PBE run on B2 CuBe finished: net magnetization = 0.00 μB/atom
HSEsol run on ordered CdI0.5Cl1.5 (P-3m1, no. 164) finished: net magnetization = 0.00 μB/atom